Calculated properties

* In4GeS3 in I4/mmm, No. 139: optB86b-vdW density of electronic states g(E) within roughly 0.2 eV on either side of the Fermi level 0.259 states/eV per atom
* CaPd5Si in P4/mmm, No. 123: PBEsol+SOC density of electronic states g(E) within roughly 0.2 eV on either side of the Fermi level 0.338 states/eV per atom
* MgRuGa in Pmmm: DFT (r2SCAN) density of electronic states g(E) within roughly 0.2 eV on either side of the Fermi level 0.560 states/eV per atom, mean Fermi speed 4.782 10⁵ m/s
* CaAg in Cmcm, No. 63, on the lattice of YAg: DFT (PBEsol) density of electronic states g(E) within roughly 0.2 eV on either side of the Fermi level 0.572 states/eV per atom, mean Fermi speed 5.251 10⁵ m/s, direction-averaged Drude plasma frequency 5.000 eV, ρ0λ averaged over transport directions 12.32 10⁻¹⁶ Ω m²